First-principles data

Ge(100)-(2×1):H (one H on each dimer atom) after adsorbing 1.6 HCl per nm², removal of one surface atom as GeCl2(g), periodic surface cell, 1.28 nm² in area / r2SCAN+rVV10 (remark: not checked against measurements; a rebuilt layer, which a real surface needn't reach; an upper bound) / removal energy at the easiest site found, with any ligands taken from the surface 3.64 eV